Simulation summary

crystal, case, functional, remark, "mean ICOHP of the intact Si–Si back bonds before modification, for surface Si bonded to 1 I of the added atoms [eV]", "avg. ICOHP (Si–Si back bonds, intact), after modification, surface Si bound to 1 added I [eV]"
Si(110) with one H on every top Si atom after H→I exchange of 0.8 per nm², 1.25 nm² cell, r2SCAN+rVV10, from a provisional projection, -5.56, -5.56